With r2SCAN meta-GGA, we obtain for Zn2SiS4 (C2221) a density of 3.26 g/cm³ and a cohesive energy of 3.60 eV/atom.
With r2SCAN meta-GGA, we obtain for a neutral O vacancy in K24Ir8O33 (Amm2) (O-rich) a formation energy of 0.58 eV.
Calculations on the Ta8CuAu3 (103) surface (P4/mmm) with r2SCAN meta-GGA yield a surface energy of 2.30 J/m².
Calculations on a neutral Bi-site vacancy in bismuth sulfide (R-3m) with r2SCAN meta-GGA yield a change of the net moment by a vacancy of 1 μB.
Calculations on CsNi6Pd9S2 (P-3) with r2SCAN meta-GGA yield a formation energy of -0.14 eV per atom.
Calculations on La2Ir2O7 (Cmc21) with r2SCAN meta-GGA yield a density of 8.98 g/cm³, an energy above competing phases of 114 meV/atom, a cohesive energy of 5.93 eV/atom and a states at Fermi level of 0.31 per eV per atom.
Calculations on K5Mo4AsO16 (P-1) with DD-r²SCANH with spin-orbit coupling yield an excess of the least direct gap over the band gap by DD-r2SCANH of 0.02 eV.
Calculations on ordered In0.25Ga0.75Sb0.75As0.25 (P63mc) with HSE06 hybrid DFT yield a volume of 28.8 Å³ per atom.
Calculations on RaSrSi2N4 (P21/c) with r²SCAN+rVV10 yield a volume of 14.8 Å³ per atom.
With G0W0 with the Bethe-Salpeter equation (from r²SCAN), we obtain for Cs2GeTeSe2 (C2/m) an energy of the lowest direct exciton by G0W0 and the Bethe-Salpeter equation of 1.84 eV and a computed binding energy of the exciton that the optical gap counts of 0.61 eV.
Calculations on Ni4AlCrTi9O25 (P21) with r²SCAN+U yield a bulk modulus of 184 GPa.
In the lab, CdGa2Se4 (I-4) shows a band gap of 2.43 eV (single crystal, photoelectric measurements). With GW (G0W0@r²SCAN), we obtain for CdGa2Se4 (R3) (start: r²SCAN) a computed band gap of 2.81 eV.